DFT results

* CsRbPuBr6 in #163: r2SCAN+rVV10 formation enthalpy -1.79 eV/atom
* Mg3TeO6 in #14: r2SCAN formation enthalpy -2.29 eV/atom
* La3AuTe2 in #12: r2SCAN+rVV10 formation enthalpy -1.48 eV/atom
* BaSrMnTe3 in #62: r2SCAN+rVV10 formation enthalpy -1.56 eV/atom
* BaMgGa3 in I-4m2: r2SCAN formation enthalpy -0.45 eV/atom
* Ti5PdIn4 in P4/mmm: r2SCAN formation enthalpy -0.31 eV/atom
* Pd2RhSe2 in #72: r2SCAN formation enthalpy -0.31 eV/atom
* Ta2CuZn3 in #194: r2SCAN formation enthalpy -0.10 eV/atom